Simulation summary

compound, symmetry, theory, result
Se8Ta2WZr, #156, rVV10, electronic density of states near the Fermi level (within about 0.4 eV) 0.486 states/eV per atom; Voigt–Reuss–Hill shear modulus 20.36 GPa; E_VRH 53.10 GPa; elastic modulus C11 134.7 GPa; elastic modulus C12 48.78 GPa; elastic modulus C13 11.82 GPa
A15 AuZr3, #223, DFT-LDA, electronic density of states near the Fermi level (within about 0.4 eV) 1.060 states/eV per atom